We ran WC on Mg2In6N (Fm-3m) (remark: doubtful) and found that its density of electronic states g(E) within roughly 0.2 eV on either side of the Fermi level is 0.328 states/eV per atom. When Pt4Ni2Pd3 (Immm) is calculated with MACE-MPA-0 (machine-learned potential), the B_0 is 206 GPa. We ran PBEsol on HfPbSi2O8 (P3) and found that its formation energy is -2.28 eV per atom. When CuSb2Se6 (C2/m, monoclinic) is calculated with rev-vdW-DF2, the formation energy is -0.05 eV per atom.